Calculated properties

Calculations on TiSeS (R3m) with r2SCAN+rVV10 yield a volumetric mass density of 4.24 g/cm³, an E_compound − E_competing phases of 20 meV/atom and a cohesive energy Ec of 4.96 eV/atom.

With r2SCAN, we obtain for Ti5Pt3 (P63/mcm, hexagonal) a volumetric mass density of 10.48 g/cm³, an E_compound − E_competing phases of 14 meV/atom, a cohesive energy Ec of 5.91 eV/atom and a density of states at the Fermi level of 0.64 per eV per atom.

With r2SCAN+rVV10, we obtain for Na3BiSe3 (I-43m, cubic) a volumetric mass density of 4.08 g/cm³, an E_compound − E_competing phases of 80 meV/atom and a cohesive energy Ec of 2.95 eV/atom.

Calculations on Cr2Co2Rh2Ga7 (R-3m, rhombohedral) with r2SCAN yield a volumetric mass density of 8.54 g/cm³, an E_compound − E_competing phases of 14 meV/atom, a cohesive energy Ec of 3.97 eV/atom and a density of states at the Fermi level of 0.30 per eV per atom.

With r2SCAN+U, we obtain for NiCo2(AsO4)2 (C2/m, monoclinic) a volumetric mass density of 5.42 g/cm³ and an E_compound − E_competing phases of 30 meV/atom.

Calculations on Ba4ZnGaN4 (Cmmm, orthorhombic) with r2SCAN+rVV10 yield a volumetric mass density of 5.56 g/cm³, an E_compound − E_competing phases of 59 meV/atom, a cohesive energy Ec of 3.92 eV/atom and a density of states at the Fermi level of 0.29 per eV per atom.

Calculations on Ag2CdTiTe4 (I-42m, tetragonal) with r2SCAN yield a volumetric mass density of 5.67 g/cm³, an E_compound − E_competing phases of 83 meV/atom and a cohesive energy Ec of 2.98 eV/atom.

Calculations on KAuS (I4/mmm, tetragonal) with r2SCAN+rVV10 yield a volumetric mass density of 4.84 g/cm³, an E_compound − E_competing phases of 44 meV/atom and a cohesive energy Ec of 3.40 eV/atom.

Calculations on CuFeSeS (Pmm2, orthorhombic) with r2SCAN yield a volumetric mass density of 4.92 g/cm³, an E_compound − E_competing phases of 19 meV/atom and a cohesive energy Ec of 3.96 eV/atom.

With r2SCAN, we obtain for Sn2OIF (Ama2, orthorhombic) a volumetric mass density of 5.72 g/cm³, an E_compound − E_competing phases of 54 meV/atom and a cohesive energy Ec of 3.69 eV/atom.

With r2SCAN, we obtain for Mn2Fe3Ni3 (R3m, rhombohedral) a volumetric mass density of 7.84 g/cm³, an E_compound − E_competing phases of 85 meV/atom, a cohesive energy Ec of 4.39 eV/atom and a density of states at the Fermi level of 0.95 per eV per atom.

With r2SCAN+rVV10, we obtain for La2AsTe (R-3m) a volumetric mass density of 6.32 g/cm³, an E_compound − E_competing phases of -15 meV/atom, a cohesive energy Ec of 5.40 eV/atom and a density of states at the Fermi level of 0.44 per eV per atom.